r2SCAN meta-GGA predicts that Mg5SeS4 in I4/mmm, No. 139 has a depth of the self-trapped hole's level of 0.61 eV and a hole self-trapping energy of 0.03 eV.
r2SCAN meta-GGA gives CaAgGe(11-22) surface in P-62m, No. 189 a surface energy of 0.94 J/m².
r2SCAN+rVV10 predicts that Zr2Sb in I4/mmm, No. 139 has a density of 7.49 g/cm³, an energy above competing phases of -28 meV/atom, a cohesive energy of 5.69 eV/atom and a states at Fermi level of 0.64 per eV per atom.
r2SCAN+rVV10 gives cobalt(II) niobate (CoNb2O6) in P42/mnm, No. 136 a density of 5.56 g/cm³, an energy above competing phases of 22 meV/atom and a cohesive energy of 6.52 eV/atom. As measured, CoNb2O6 (Pbcn) has a density of 5.56 g/cm³.